compound	symmetry	case	functional	distance between the Ga-N neighbours that the load stretches most (at 9.6% tensile strain) [Å]	distance between the Ga-N neighbours that the load stretches most (at 10% tensile strain) [Å]	distance between the Ga-N neighbours that the load stretches most (at 10.3% tensile strain) [Å]	distance between the Ga-N neighbours that the load stretches most (at 12.5% tensile strain) [Å]
gallium mononitride	P6$_3$mc, no. 186	ordered alloy formed by replacing 1 out of every 8 N atoms with Si, B4 parent lattice, cell formula Ga$_8$N$_7$Si, cell symmetry P3m1, total charge 0, tensile axis [0001], uniaxial stress conditions	r2SCAN meta-GGA	2.393	2.479	2.561	4.018